Simulation summary

Within MACE-MPA-0 (machine-learned potential), InGaB3Sb5 (space group Cm) is found to have a formation enthalpy of 0.30 eV/atom.

Within BEEF-vdW, Ge₂NbTiY₂ (space group P-4m2) (remark: doubtful: it includes the strain energy of another functional's geometry) is found to have a formation enthalpy of -0.66 eV/atom.

Cr₃Ir₂PtZr₆ (space group Cmmm) was studied in r2SCAN+rVV10, where its formation enthalpy equals -0.42 eV/atom.

Mg₂O₈P₂Sr (space group P-3) was studied in WC, where its formation enthalpy equals -2.79 eV/atom.

Sn2Ge3 (space group Imma) was studied in AM05 (remark: doubtful: it includes the strain energy of another functional's geometry), where its formation enthalpy equals 0.06 eV/atom.

LaPdGa5 (space group P4/mmm) was studied in MS1, where its formation enthalpy equals -0.57 eV/atom.

Within SCAN, Br₃IIn₂KNa (space group Pm) (remark: doubtful: it includes the strain energy of another functional's geometry) is found to have a formation enthalpy of -1.31 eV/atom.

Within optPBE-vdW, AlNiSb (space group F-43m) is found to have a formation enthalpy of -0.31 eV/atom.

Within GGA-PBEsol, ZnH4O2Br2 (space group C2/m) is found to have a formation enthalpy of -1.04 eV/atom. When ZnH4O2Br2 (phase not stated) is measured, the formation enthalpy is -937 kJ/mol (298 K).

Within GGA-PBEsol, F₆KPdRb₂ (space group I4/m) is found to have a formation enthalpy of -2.22 eV/atom.

CuHfSi₂ (space group P4/nmm) was studied in r²SCAN, where its formation enthalpy equals -0.47 eV/atom.

Br₂ClK (space group R-3m) was studied in GGA-PBEsol, where its formation enthalpy equals -1.00 eV/atom.

C₂Ge₆Si₇Sn (space group Imm2) was studied in GGA-PBEsol, where its formation enthalpy equals 0.33 eV/atom.

Within r²SCAN, HPRbSc (space group P6₃mc) is found to have a formation enthalpy of -0.79 eV/atom.

AlCuPt₂ (space group P4/mmm) was studied in RPA@r2SCAN, where its formation enthalpy equals -0.73 eV/atom.

Al₃GaN₃Sb (space group Amm2) was studied in r²SCAN, where its formation enthalpy equals -0.55 eV/atom.